Simulation summary

* thermal atomic layer deposition of rhodium on Rh(111) from (1,3-butadiene)(cyclopentadienyl)rhodium with HCOOH as the co-reactant, doses: 10 Pa for 2 s then 100 Pa for 10 s, with 5 s purges: a mean-field microkinetic model on optB88-vdW//rev-vdW-DF2 (worse than guessing on published processes) (remark: this model missed its lab check; the precursor already loosens a ligand as it lands; the model has no sink for the precursor's carbon, so any that stays limits growth; no growth of Rh, with solid C favoured; that may be false, as this functional puts deposition too far uphill) net Rh growth per cycle (100 °C) 0.062 atoms/nm²